Simulation summary

| formula | symmetry | system | functional | surface energy [J m⁻²] |
|---|---|---|---|---|
| orthorhombic AlMnTi | Imma | (121)-oriented surface | r2SCAN meta-GGA | 1.83 |
| tetragonal Pt5TiSi | P4/mmm | (001)-oriented surface | DFT-LDA | 2.10 |
| AgHg2GaSe4 | I-4 | (001) surface | r2SCAN meta-GGA | 0.36 |
| LuSnF7 | P21/c | (100) surface | r2SCAN meta-GGA | 0.84 |